At the r²SCAN+rVV10 level, Al4Se3S (space group P3m1) (remark: without LO-TO splitting) shows a top optical phonon of 474 cm⁻¹.
At the GGA-PBE level, YIn2N3 (space group P-3m1) (remark: without LO-TO splitting) shows a top optical phonon of 546 cm⁻¹.